In₂Ga₂AlP₅ (R3m) by r²SCAN → CBM effective mass 0.13 m_e
AlInGa₂S₆ (R3) by PBEsol → CBM effective mass 0.11 m_e
BaSrZrSnO₆ (I4/mmm) by r²SCAN → CBM effective mass 0.33 m_e
ordered PbSe₀.₆₂₅S₀.₃₇₅, 2D sheet by revTPSS → CBM effective mass 0.14 m_e